First-principles data

(0001)-oriented α-Al2O3 with its surface hydroxylated to 15.3 bridging OH per nm², surface O atom (bonded to 2 Al, and to Ir of the adsorbate; accepting an H bond from O; 0.1 Å below the adsorbate-free surface's top heavy atom) beside the adsorbed product of the step O-H* + Ir(acac)3 → O-Ir(acac)2* + Hacac, coverage 0.73 per nm²
functional: HSE06 ΔSCF on r²SCAN+rVV10 geometries
remark: its lab check passed, but had no case like this; the product may have lower forms
XPS chemical shift of O 1s from the substrate component: -0.57 eV

non-crystalline Nb2O5, reaction Nb-O + H2 → Nb-H + H-O of one molecule with one Nb-O bond, lowest found in a search over such bonds
functional: r²SCAN+rVV10
remark: barely checked against measurements; a learned potential made the glass; probably about 0.2 eV too low, to judge by coupled cluster on molecules; the search is unsure in glasses with a metal; reducing the cations instead may be far more favourable; the attacked bond doesn't fully break
ETS (vs. free gas + empty glass): 0.63 eV

aqueous Ge-Si oxidation by CH3CO3H (SiGe cluster model: Ge(SiH3)(OH)F-SiH3), 3 further explicit waters, etchant at 1 mol/L, multistep oxidation
functional: r²SCAN-D4/SMD//B3LYP-D4
remark: this method missed its lab check; the change with temperature is unreliable; ωB97M-V's barriers for Ge and SiGe are far above those from measured etch rates
log₁₀(k_TST/s⁻¹) per bond (80 °C, [etchant] = 1 M): 3.6

hexagonal lanthana (P-3m1, no. 164), Al_La-Al_La, charge 0, Ci but nearly C2h symmetry, local vibrational mode: the 5th highest of 7, mostly of atoms other than the defect's Al and Al
functional: r2SCAN
kinetic energy distribution (KED) fraction for the more strongly contributing of 2 O atoms located 1.81 Å from the defect Al: 0.44
proportion of the vibrational mode's kinetic energy carried by an O neighbour 1.81 Å away from the Al of the defect (lesser share of 2 such neighbours): 0.44
kinetic energy distribution (KED) fraction for the most strongly contributing of 4 O atoms located 1.77 Å from the defect Al: 0.03
KE(O)/KE(mode) for O at 1.77 Å from defect Al (2nd highest ratio of 4 such atoms): 0.03
mode kinetic energy fraction on O at 1.77 Å from the defect Al atom (3rd highest value among 4 such neighbors): 0.02
4th largest fractional contribution to the kinetic energy of the mode among the 4 oxygen atoms 1.77 Å from the defect's aluminum atom: 0.02

B on Ru's site in amorphous Ru50Ti50, mean over sites
functional: RPBE on r²SCAN geometries
remark: not checked against measurements; a learned potential made the glass; only 1 site gave a value; sites were chosen for an easy hop of the host's atom
vacancy binding energy, Eb, with a neighbouring Ru vacancy (positive if attractive): -0.26 eV
barrier to jump into a neighbouring Ru vacancy: 0.60 eV

bulk SnF4 (I4/mmm), etch reaction SnF4(s) + 2 N2H4(g) → SnF4(N2H4)2(g)
functional: rev-vdW-DF2//r²SCAN+rVV10
remark: only r2SCAN+rVV10 has a lab check's verdict
overall ΔE per removed atom: -1.03 eV

AlN(0001) slab with three F adatoms per four first-layer Al atoms, surface F atom (bonded to Al; level with the adsorbate-free surface's top heavy atom; F-Al 1.66 Å; one of 2 alike) beside reacted SiMe3Cl (split into C3H9Si (on F) and Cl (on Al)), coverage 1.00 per nm²
functional: r²SCAN ΔSCF on r²SCAN+rVV10 geometries
remark: its lab check passed, but had no case like this; the slab has an unscreened polarization field; the slab's own field lowers the top's lines by roughly 0.55 eV against the substrate's; other products may be lower
F 1s BE (vs. E_vac of the adsorbate-free surface, one-point calibration to experiment): 690.32 eV

gaseous SnH(NH2)3, name: triamidohydridotin
functional: binary-encounter-Bethe (BEB) theory on G0W0 levels//ωB97X-D3(BJ)
remark: not checked against measurements
total ionisation cross section σ_ion for 10 eV electrons: 0.117 Å²
total ionisation cross section σ_ion for 12 eV electrons: 0.800 Å²
total ionisation cross section σ_ion for 15 eV electrons: 2.35 Å²
total ionisation cross section σ_ion for 20 eV electrons: 5.21 Å²
total ionisation cross section σ_ion for 30 eV electrons: 9.18 Å²
total ionisation cross section σ_ion for 50 eV electrons: 12.3 Å²